DFT results

alpha-PtBi2
functional: r2SCAN+rVV10
B_0: 96 GPa

Sr2Ir3PdSi4 (P-4m2)
functional: r²SCAN
B_0: 138 GPa

Bi2ZnF8 (C2/m)
functional: r²SCAN
B_0: 70 GPa

HfTi2TaN4 (P2/m)
functional: r²SCAN
B_0: 295 GPa

Y3Au2Al7 (Cmmm)
functional: r²SCAN
B_0: 91 GPa

U2Rh2In (P4/mbm)
functional: r²SCAN
B_0: 117 GPa

Ca3Ag2Zn2P4 (P-3m1)
functional: r²SCAN
B_0: 70 GPa

BaSc2Ni9 (R-3m)
functional: r²SCAN
B_0: 133 GPa